First-principles data

At the GGA-PBEsol level, ruthenium bismuth iron oxide (RuBi2FeO6) (C2/m) shows a volume per atom of 12.1 Å³/atom.
At the GGA-PBE level, AuGaAsCl (I212121) shows a volume per atom of 27.9 Å³/atom.
At the GGA-PBE level, the Ag-Cu-Sn compound Ag3Cu3Sn2 (Pm) shows a volume per atom of 17.2 Å³/atom.
According to PET-OMat-S+D3(BJ) (machine-learned potential), ordered W0.25Mo0.75S1.5Se0.5 (Cm) has a volume per atom of 18.1 Å³/atom.